Computed values

Formula & Symmetry & Case & Functional & Remark & Result \\
\hline
B2 RhIn & - & - & hybrid DFT (HSE06) & - & density of states within about 0.4 eV of the Fermi energy 0.399 states/eV per atom \\
Sc₆InS₄ & P2₁/m & - & DFT (LDA) & - & density of states within about 0.4 eV of the Fermi energy 0.603 states/eV per atom \\
Ru₆Pt & C2/m & neutral interstitial carbon atom (Cᵢ), periodic cell with 35 atoms & DFT (r2SCAN) & - & density of states within about 0.4 eV of the Fermi energy 0.929 states/eV per atom \\
Ag3In & P63/mmc & Zn substituting for In, 1 in 6 & hybrid DFT (HSE06) & - & density of states within about 0.4 eV of the Fermi energy 0.277 states/eV per atom \\
Co₂Te₂ClBr & Pmm2 & - & DFT (LDA) & doubtful & density of states within about 0.4 eV of the Fermi energy 1.196 states/eV per atom \\
SrIr2B2 & Fddd & - & r2SCAN+SOC & - & density of states within about 0.4 eV of the Fermi energy 0.177 states/eV per atom \\
CoIn & P6/mmm & gallium-on-indium substitution (Ga_In) (site 2 of 2), 1/18 substitution & SOGGA & - & density of states within about 0.4 eV of the Fermi energy 1.097 states/eV per atom; spin polarization near the Fermi level -59.20 %; total spin moment per cell 15.41 μ_B; maximum local spin moment 0.930 μ_B \\
Ta₂VRu₅ & Pbam & hafnium-on-vanadium substitution (Hf_V), 1/4 substitution & hybrid DFT (HSE06) & - & density of states within about 0.4 eV of the Fermi energy 0.334 states/eV per atom \\
Sc2IrPd3Si4 & C222 & Ag substituting for Pd (4-fold site), 1 in 9 & hybrid DFT (HSE06) & - & density of states within about 0.4 eV of the Fermi energy 0.336 states/eV per atom \\
Y₄SiPTe₂ & P2/m & neutral vacancy on the yttrium sublattice (V_Y) (next to 2 P, 1 Si and 3 Te), periodic cell with 32 atoms & hybrid DFT (HSE06) & - & density of states within about 0.4 eV of the Fermi energy 0.132 states/eV per atom \\
Mg₅LaAg₄ & P4/mmm & - & DFT-PBEsol & - & density of states within about 0.4 eV of the Fermi energy 0.445 states/eV per atom \\
MgTi₂O₄ & Fd3̄m & - & DFT (r2SCAN) & - & density of states within about 0.4 eV of the Fermi energy 0.442 states/eV per atom; spin polarization near the Fermi level 76.99 %; maximum local spin moment 0.702 μ_B \\
Mn₇Fe & Fm3̄m & - & DFT (r2SCAN) & - & density of states within about 0.4 eV of the Fermi energy 1.251 states/eV per atom; spin polarization near the Fermi level 14.18 %; maximum local spin moment 1.776 μ_B \\
Zr3NbAl2C2 & P3m1 & neutral Nb-on-Zr antisite (site 1 of 3), 32-atom cell & hybrid DFT (HSE06) & - & density of states within about 0.4 eV of the Fermi energy 0.277 states/eV per atom \\
SrMgPd₅P₂ & P4/mmm & neutral magnesium on the phosphorus site (Mg_P), periodic cell with 36 atoms & DFT-PBEsol & - & density of states within about 0.4 eV of the Fermi energy 0.357 states/eV per atom \\
ScIrAu₂ & P4/mmm & titanium-on-scandium substitution (Ti_Sc), 1/8 substitution & DFT-PBEsol & - & density of states within about 0.4 eV of the Fermi energy 0.286 states/eV per atom \\
NbSn₃S₇Se & P3m1 & - & DFT (r2SCAN) & - & density of states within about 0.4 eV of the Fermi energy 0.185 states/eV per atom \\
BaZn6Si2 & P4/mmm & Ag substituting for Zn (12-fold site), 1 in 24 & r2SCAN+D4 & doubtful & density of states within about 0.4 eV of the Fermi energy 0.227 states/eV per atom \\
La₃Y₃ScSe₈ & R3̄m & neutral scandium on the lanthanum site (Sc_La), periodic cell with 30 atoms & DFT-PBEsol & - & density of states within about 0.4 eV of the Fermi energy 0.522 states/eV per atom \\
Co2AgCu & I4/mmm & Au substituting for Cu, 1 in 9 & DFT (r2SCAN) & - & density of states within about 0.4 eV of the Fermi energy 0.594 states/eV per atom; spin polarization near the Fermi level -55.89 %; total spin moment per cell 33.33 μ_B; maximum local spin moment 1.965 μ_B \\
Ti13Mo13Si2C24 & R3 & close pair & DFT-PBEsol & doubtful: the cells may differ in a second way, such as a distortion that only some of them made, so their differences needn't come from the stated change & density of states within about 0.4 eV of the Fermi energy 0.135 states/eV per atom \\
LaRuPd₂Al₄ & R3̄m & - & hybrid DFT (HSE06) & - & density of states within about 0.4 eV of the Fermi energy 0.324 states/eV per atom \\
Fe₆CoGe & P4/mmm & - & OFR2 & - & density of states within about 0.4 eV of the Fermi energy 0.708 states/eV per atom; spin polarization near the Fermi level -34.77 %; maximum local spin moment 2.532 μ_B \\
Hg₂NbF₆ & P3̄1m & - & DFT (r2SCAN) & - & density of states within about 0.4 eV of the Fermi energy 0.088 states/eV per atom \\
TaCoAl₂ & P4/mmm & - & DFT (r2SCAN) & - & density of states within about 0.4 eV of the Fermi energy 0.422 states/eV per atom \\
Sc₅SnBi₄ & I4/m & - & r2SCAN+SOC & - & density of states within about 0.4 eV of the Fermi energy 0.312 states/eV per atom \\
Ca₃Cu₂ & P4/mbm & platinum-on-copper substitution (Pt_Cu), 1/12 substitution & DFT (r2SCAN) & - & density of states within about 0.4 eV of the Fermi energy 0.627 states/eV per atom \\
Ca₃Cu₄ & R3̄ & silver-on-copper substitution (Ag_Cu) (site 1 of 3), 1/16 substitution & HSEsol & - & density of states within about 0.4 eV of the Fermi energy 0.379 states/eV per atom \\
Zr4NbZn5 & P4/mmm & neutral Zn vacancy (site 2 of 3), 40-atom cell & r2SCAN+SOC & - & density of states within about 0.4 eV of the Fermi energy 0.546 states/eV per atom \\
tungsten diarsenide & C2/m & rhenium-on-tungsten substitution (Re_W), 1/12 substitution & r2SCAN+SOC & - & density of states within about 0.4 eV of the Fermi energy 0.360 states/eV per atom \\
ZrNi₄Ag & F4̄3m & copper-on-silver substitution (Cu_Ag), 1/4 substitution & HSEsol & - & density of states within about 0.4 eV of the Fermi energy 0.400 states/eV per atom \\
Zr₃NbSi₄C₈ & Pm & boron-on-carbon substitution (B_C) (site 1 of 8), 1/16 substitution & DFT (r2SCAN) & - & density of states within about 0.4 eV of the Fermi energy 0.160 states/eV per atom \\